La2Ni3AgSi4 (P-4m2) | r²SCAN | imaginary part of the dielectric constant due to interband transitions at 3 eV: 11 | imaginary part of the dielectric constant due to interband transitions at 5 eV: 10
Ta4Zr3 (I4/mmm, tetragonal) | r²SCAN | imaginary part of the dielectric constant due to interband transitions at 0.5 eV: 118 | imaginary part of the dielectric constant due to interband transitions at 0.75 eV: 66 | imaginary part of the dielectric constant due to interband transitions at 1 eV: 40 | imaginary part of the dielectric constant due to interband transitions at 1.25 eV: 27 | imaginary part of the dielectric constant due to interband transitions at 1.5 eV: 27 | imaginary part of the dielectric constant due to interband transitions at 2 eV: 14
Ga2ZnMgCa (I-4m2, tetragonal) | r²SCAN | imaginary part of the dielectric constant due to interband transitions at 3 eV: 11 | imaginary part of the dielectric constant due to interband transitions at 5 eV: 5.0
Ag6YSi2 (P4/mmm, tetragonal) | r²SCAN | imaginary part of the dielectric constant due to interband transitions at 3 eV: 8.5 | imaginary part of the dielectric constant due to interband transitions at 5 eV: 5.9
BaPdAgSb2 (I-4m2) | r2SCAN+rVV10 | imaginary part of the dielectric constant due to interband transitions at 0.5 eV: 21 | imaginary part of the dielectric constant due to interband transitions at 0.75 eV: 11 | imaginary part of the dielectric constant due to interband transitions at 1 eV: 11 | imaginary part of the dielectric constant due to interband transitions at 1.25 eV: 21 | imaginary part of the dielectric constant due to interband transitions at 1.5 eV: 17 | imaginary part of the dielectric constant due to interband transitions at 2 eV: 11
AlNi4Zr2Si3 (P-4m2, tetragonal) | r²SCAN | imaginary part of the dielectric constant due to interband transitions at 0.5 eV: 51 | imaginary part of the dielectric constant due to interband transitions at 0.75 eV: 37 | imaginary part of the dielectric constant due to interband transitions at 1 eV: 27 | imaginary part of the dielectric constant due to interband transitions at 1.25 eV: 21 | imaginary part of the dielectric constant due to interband transitions at 1.5 eV: 15 | imaginary part of the dielectric constant due to interband transitions at 2 eV: 15
Zr4ON (C2/c, monoclinic) | r²SCAN | imaginary part of the dielectric constant due to interband transitions at 3 eV: 12 | imaginary part of the dielectric constant due to interband transitions at 5 eV: 6.5
Sc4FeCo (P4/mmm) | r²SCAN | imaginary part of the dielectric constant due to interband transitions at 0.5 eV: 19 | imaginary part of the dielectric constant due to interband transitions at 0.75 eV: 27 | imaginary part of the dielectric constant due to interband transitions at 1 eV: 27 | imaginary part of the dielectric constant due to interband transitions at 1.25 eV: 21 | imaginary part of the dielectric constant due to interband transitions at 1.5 eV: 25 | imaginary part of the dielectric constant due to interband transitions at 2 eV: 14